Task: estimate the HSE06-D3(BJ)//r2SCAN+rVV10 result for the reaction O-H* + Si3H8 → O-SiH(SiH3)2* + H2 on SiOCH, modeled as methylated amorphous SiO₂ with 2.8 Si-CH₃ and 1.4 OH per nm² (1.45 nm² supercell) (remark: r2SCAN+rVV10 missed its lab check on barriers; one patch of a glass that a learned potential made; the slab may have a lower form).
Answer: activation barrier (from the adsorbed state) 1.66 eV and transition-state energy (relative to the separated reactants) 0.99 eV

Q: What does r2SCAN+rVV10 give for the reaction MoO2Cl2 → MoO2Cl* + Cl* (dissociative adsorption) on bare Pt(111) (1.07 nm² cell) (remark: this method missed its lab check on barriers; a higher saddle may lie on the way; a lower path may exist; its electronic state is in doubt; the saddle covers only a later part of the step; the saddle may be that of another motion)?
A: The activation barrier (from the start of the path) is 0.08 eV, the transition-state energy (relative to the separated reactants) is -1.61 eV, the reverse barrier is 0.03 eV and the overall barrier (largest rise from any state to a later one) is 0.08 eV.

Task: estimate the ωB97M-V//r2SCAN+rVV10 with a CCSD(T) cluster correction result for the reaction SiH2CH3* + H* → SiH2* + CH4(g) (elimination from an adsorbed fragment; the group's CH3 leaves with the other site's H) at the two atoms of one dimer (Si-SiH2CH3 and Si-H) on otherwise H-saturated Si(001)(2×1) (2.36 nm² surface cell) (remark: not checked against measurements; may be too high, as the path was followed without spin).
Answer: activation barrier 3.10 eV

Task: estimate the optB88-vdW//r2SCAN+rVV10 result for the reaction TiCl4 → TiCl3* + Cl* on bare (100) face of TiN (1.16 nm² supercell) (remark: r2SCAN+rVV10 missed its lab check on barriers; a structure isn't fully relaxed; the path was followed in a higher electronic state).
Answer: activation barrier (from the adsorbed state) 1.20 eV and transition-state energy (relative to the separated reactants) -2.80 eV

Task: estimate the RPBE//r2SCAN+rVV10 result for the ligand transfer O* + Hhfac → O-H* + hfac*, which hands hfac to a top Al atom (originally bonded to 3 O) on Al₂O₃(0001) (α phase, bare surface) (1.37 nm² surface cell) (remark: not checked against measurements; a barrierless path may exist; a higher saddle may lie on the way; a lower path may exist; the saddle covers only a later part of the step; the saddle may be that of another motion).
Answer: activation barrier (from the start of the path) 0.52 eV, transition-state energy (relative to the separated reactants) -0.49 eV and overall barrier (largest rise from any state to a later one) 0.56 eV

Q: What does r2SCAN+rVV10 give for the etch step *ZrF + HF(g) → *ZrF-F + H (on 1 O) (HF splitting its H-F bond; once the site has reacted with 1 HF) on clean m-ZrO₂(1̄11) (1.33 nm² surface cell) (remark: not checked against measurements; a higher saddle may lie on the way; the saddle covers only a later part of the step)?
A: The activation barrier (from the start of the path) is 0.06 eV, the transition-state energy (relative to the separated reactants) is -1.49 eV and the overall barrier (largest rise from any state to a later one) is 0.06 eV.

Q: What does r2SCAN+rVV10 give for the ligand transfer F* + Si(CH3)4 → CH3* + SiF(CH3)3, which hands CH3 to a top Zr atom (originally bonded to 6 F) on (1̄11)-oriented β-ZrF₄ surface (1.80 nm² surface cell) (remark: this method missed its lab check on barriers)?
A: The activation barrier (from the adsorbed state) is 1.86 eV, the transition-state energy (relative to the separated reactants) is 1.36 eV, the reverse barrier (from the adsorbed products) is 1.41 eV and the overall barrier (largest rise from any state to a later one, desorption included) is 1.86 eV.

Q: What does HSE06-D3(BJ)//r2SCAN+rVV10 give for the reaction Sn (adatom) + In (top layer) → Sn (top layer) + In (adatom) (an adatom's exchange into the top layer) on clean InAs(110) (1.57 nm² cell) (remark: not checked against measurements)?
A: The activation barrier is 0.82 eV and the reverse barrier is 1.32 eV.

Q: What does HSE06-D3(BJ)//r2SCAN+rVV10 give for the reaction As (second layer) + Ge (top layer) → As (top layer) + Ge (second layer) (direct exchange between the top two layers; the two bonded atoms swap places directly, with no adatom or vacancy to help) on bare Ge(001)-2×1 surface (2.56 nm² surface cell) (remark: not checked against measurements; its electronic state is in doubt)?
A: The activation barrier is 1.42 eV and the reverse barrier is 1.90 eV.

Task: estimate the HSE06-D3(BJ)//r2SCAN+rVV10 result for the reaction NH2* + phenol → OPh* + NH3 on a-Si₃N₄ surface bearing 4.3 NH₂ groups and 4.3 NH groups per nm² (1.16 nm² supercell) (remark: r2SCAN+rVV10 missed its lab check on barriers; its edge-sharing tetrahedra may be unusually reactive; one patch of a glass that a learned potential made; the slab has a lower form).
Answer: activation barrier (from the adsorbed state) 1.25 eV and transition-state energy (relative to the separated reactants) 0.07 eV

Q: What does rev-vdW-DF2//r2SCAN+rVV10 give for the reaction Mo(C6H6)2 → C12H11Mo* + H* (by C-H scission) at a full inhibitor layer of bis(dimethylamino)dimethylsilane (bound by SiMe2(NMe2)2 → SiC6H17N2* + ½ H2; 2.0 per nm²) on bare Mo(110) surface (1.54 nm² supercell) (remark: not checked against measurements; an unconfirmed saddle; the inhibitors move aside, over an unknown barrier)?
A: The activation barrier (from the adsorbed state) is 2.00 eV.

Q: What does RPBE//r2SCAN+rVV10 give for the reaction Br* + H* → HBr(g) (recombinative desorption) at two neighbouring atoms of a step's edge (Ge-Br and Ge-H) on Si(001)-(2×1):H surface with SB steps of the nonrebonded type, bare only at the reaction site (4.73 nm² surface cell) (remark: r2SCAN+rVV10 missed its lab check on barriers; a spin crossing wasn't calculated; a state with two lone dangling bonds may have a lower, spin-polarized form; the saddle may be that of another motion)?
A: The activation barrier is 1.82 eV and the reverse barrier (from the adsorbed products) is -0.06 eV.

Task: estimate the rev-vdW-DF2//r2SCAN+rVV10 result for the reaction O-H* + SiMe3(NMe2) → O-SiMe3* + HNMe2 (first ligand exchange) on hydroxylated anatase-phase TiO₂ (001), terminal OH site density 4.7 per nm² (1.28 nm² surface cell) (remark: r2SCAN+rVV10 missed its lab check on barriers; a barrierless path may exist; a higher saddle may lie on the way; a lower path may exist; the saddle covers only a later part of the step).
Answer: activation barrier (from an intermediate) 0.85 eV, transition-state energy (relative to the separated reactants) -0.41 eV and reverse barrier (from the adsorbed products) 0.93 eV

Task: estimate the r2SCAN+rVV10 result for the reaction Si-Si + HF → Si-F + H-Si of one molecule with one Si-Si bond in hydrogenated a-Si containing 10 atomic percent hydrogen (represented by H₁₂Si₁₀₈) (at one reaction site screened for a low transition-state energy, with a 2.49 Å bond, first shell of attacked Si: 4 Si, of leaving Si: 4 Si at 82°, 111° and 132° from that bond) (remark: barely checked against measurements; a learned potential made the glass; other bonds change too; probably about 0.2 eV too low, to judge by coupled cluster on molecules; the highest of 2 saddles).
Answer: activation barrier (from the molecule's lowest state beside the bond) 0.80 eV

Q: What does r2SCAN+rVV10 give for the reaction N2(g) → N2* (addition to dangling bonds; one N atom bonds to each site) at an atom of a step's edge and a top atom bonded to it (bare C and bare Si) on otherwise H-covered 4H-SiC(0001) with bilayer steps (2.62 nm² cell) (remark: this method missed its lab check on barriers)?
A: The activation barrier (from the adsorbed state) is 1.18 eV, the transition-state energy (relative to the separated reactants) is 0.92 eV, the reverse barrier is 0.09 eV and the overall barrier (largest rise from any state to a later one) is 1.18 eV.

Q: What does r2SCAN on r2SCAN+rVV10 geometries give for the reaction Si-CH3 + H2 → Si-H + CH4 of one molecule with one Si-CH3 bond in hydrogenated amorphous SiC with 42 atomic percent hydrogen (simulated as Si₄₀C₄₄H₆₀) (at the bond with the most stable TS found) (remark: barely checked against measurements; the glass is a bond-switching model; probably about 0.2 eV too low, to judge by coupled cluster on molecules)?
A: The activation barrier (from the molecule's lowest state beside the bond) is 2.06 eV.